DFT results

LDA run on Zr2S3OI4 (P1) (remark: doubtful: it includes the strain energy of another functional's geometry) finished: excess enthalpy over a mechanical mixture of P-1 ZrS2I2 and P-1 ZrO2I2 = -25.17 meV atom⁻¹